Simulation summary

* strontium zirconium selenide (No. 62): DFT-PBEsol enthalpy of formation -1.63 eV per atom
* Hf4Bi7Sb (I-42m): r2SCAN+SOC (remark: doubtful) D(E) averaged from about 0.4 eV below to about 0.4 eV above E_F 0.353 states/eV per atom